Computed values

Q: What does DFT (r2SCAN) give for TiVC (P4/nmm)?
A: The c-axis resistivity scaling figure of merit (ρ0λ) is 11.29 10⁻¹⁶ Ω m².

Q: What does DFT (r2SCAN) give for PdPtGe (P4/nmm)?
A: The c-axis resistivity scaling figure of merit (ρ0λ) is 57.47 10⁻¹⁶ Ω m².

Q: What does DFT (PBEsol) give for La₃CaMg₂ (P4/mmm)?
A: The c-axis resistivity scaling figure of merit (ρ0λ) is 88.00 10⁻¹⁶ Ω m², the polycrystalline Poisson's ratio ν (Hill average) is 0.247, the speed of sound (longitudinal, polycrystalline) is 3.553 km/s, the vt (polycrystal) is 2.061 km/s and the Debye temperature from elastic wave velocities is 213.5 K.

Task: estimate the DFT (r2SCAN) result for AgLaCu (P4/nmm) (on the lattice of MgLaCu).
Answer: c-axis resistivity scaling figure of merit (ρ0λ) 27.59 10⁻¹⁶ Ω m²

Q: What does DFT (r2SCAN) give for La2AgSi3 (P-6m2)?
A: The c-axis resistivity scaling figure of merit (ρ0λ) is 56.92 10⁻¹⁶ Ω m².

Q: What does DFT (r2SCAN) give for Sr₂PdZn (R3m)?
A: The c-axis resistivity scaling figure of merit (ρ0λ) is 20.56 10⁻¹⁶ Ω m².

Task: estimate the DFT (PBEsol) result for NbGeAs (P4/nmm).
Answer: c-axis resistivity scaling figure of merit (ρ0λ) 38.02 10⁻¹⁶ Ω m²

Q: What does DFT (r2SCAN) give for YRu₂GeP (I4mm)?
A: The c-axis resistivity scaling figure of merit (ρ0λ) is 9.613 10⁻¹⁶ Ω m².

Task: estimate the DFT (PBEsol) result for ZnIn₂ (I4/mcm).
Answer: c-axis resistivity scaling figure of merit (ρ0λ) 8.224 10⁻¹⁶ Ω m²

Task: estimate the DFT (PBEsol) result for ZrCuAg (P4/nmm) (on the lattice of ZrPdAg).
Answer: c-axis resistivity scaling figure of merit (ρ0λ) 16.22 10⁻¹⁶ Ω m²

Q: What does DFT (r2SCAN) give for Ca₄GaSn (P4/mmm)?
A: The c-axis resistivity scaling figure of merit (ρ0λ) is 77.91 10⁻¹⁶ Ω m².

Q: What does DFT (r2SCAN) give for LaLuH₄ (P4/mmm) (1/1 superlattice)?
A: The c-axis resistivity scaling figure of merit (ρ0λ) is 18.05 10⁻¹⁶ Ω m².

Q: What does DFT (PBEsol) give for CaYB₄ (P6/mmm) (fixed CaScB₄ cell)?
A: The c-axis resistivity scaling figure of merit (ρ0λ) is 89.12 10⁻¹⁶ Ω m².

Q: What does DFT (PBEsol) give for LaAu₂ZnGa (I4̄m2)?
A: The c-axis resistivity scaling figure of merit (ρ0λ) is 19.05 10⁻¹⁶ Ω m².

Q: What does DFT (r2SCAN) give for LaIn₂Ge₂ (P3̄m1)?
A: The c-axis resistivity scaling figure of merit (ρ0λ) is 95.97 10⁻¹⁶ Ω m².

Task: estimate the DFT (r2SCAN) result for LaScNi₂Ga₂ (P3̄m1).
Answer: c-axis resistivity scaling figure of merit (ρ0λ) 16.64 10⁻¹⁶ Ω m²

Task: estimate the DFT (r2SCAN) result for IrCu₅ (R32).
Answer: c-axis resistivity scaling figure of merit (ρ0λ) 15.24 10⁻¹⁶ Ω m²

Q: What does DFT (PBEsol) give for RuO₂ (P4₂/mnm)?
A: The c-axis resistivity scaling figure of merit (ρ0λ) is 11.15 10⁻¹⁶ Ω m².

Task: estimate the DFT (r2SCAN) result for CaCu₂P₂ (P3̄m1).
Answer: c-axis resistivity scaling figure of merit (ρ0λ) 24.25 10⁻¹⁶ Ω m²

Q: What does DFT (PBEsol) give for Mo2Si (P4/nmm) (on the lattice of Ti2Si)?
A: The c-axis resistivity scaling figure of merit (ρ0λ) is 27.88 10⁻¹⁶ Ω m².

Q: What does DFT (PBEsol) give for Pd₃Ge₂ (P3̄m1)?
A: The c-axis resistivity scaling figure of merit (ρ0λ) is 9.250 10⁻¹⁶ Ω m².

Q: What does DFT (r2SCAN) give for SrZn₂PtGe (I4mm)?
A: The c-axis resistivity scaling figure of merit (ρ0λ) is 14.32 10⁻¹⁶ Ω m².

Q: What does DFT (r2SCAN) give for Ba₂Zn₂SnAs (P6̄m2)?
A: The c-axis resistivity scaling figure of merit (ρ0λ) is 102.3 10⁻¹⁶ Ω m².

Task: estimate the DFT (PBEsol) result for Mg₂Pd (I4/mcm).
Answer: c-axis resistivity scaling figure of merit (ρ0λ) 24.65 10⁻¹⁶ Ω m², polycrystalline Poisson's ratio ν (Hill average) 0.304, speed of sound (longitudinal, polycrystalline) 4.768 km/s, vt (polycrystal) 2.529 km/s and Debye temperature from elastic wave velocities 317.1 K

Task: estimate the DFT (r2SCAN) result for BaSrZn (P4/mmm).
Answer: c-axis resistivity scaling figure of merit (ρ0λ) 29.80 10⁻¹⁶ Ω m²

Task: estimate the DFT (r2SCAN) result for RbIn4 (I4/mmm).
Answer: c-axis resistivity scaling figure of merit (ρ0λ) 60.81 10⁻¹⁶ Ω m²

Q: What does DFT (r2SCAN) give for VMo (P4/nmm) (2 + 2 superlattice)?
A: The c-axis resistivity scaling figure of merit (ρ0λ) is 6.980 10⁻¹⁶ Ω m².

Task: estimate the DFT (PBEsol) result for Hf₂Zr₂O (P3̄m1).
Answer: c-axis resistivity scaling figure of merit (ρ0λ) 14.12 10⁻¹⁶ Ω m²

Q: What does DFT (r2SCAN) give for RuIrNiAl₃ (P4mm)?
A: The c-axis resistivity scaling figure of merit (ρ0λ) is 27.03 10⁻¹⁶ Ω m².

Q: What does DFT (r2SCAN) give for Pd₂GaAl₂ (P3̄m1)?
A: The c-axis resistivity scaling figure of merit (ρ0λ) is 22.83 10⁻¹⁶ Ω m².

Q: What does DFT (r2SCAN) give for HfZrCu (P4/mmm) (fixed HfTiCu cell)?
A: The c-axis resistivity scaling figure of merit (ρ0λ) is 24.83 10⁻¹⁶ Ω m².

Q: What does DFT (r2SCAN) give for BaYZn (P4/mmm)?
A: The c-axis resistivity scaling figure of merit (ρ0λ) is 33.05 10⁻¹⁶ Ω m².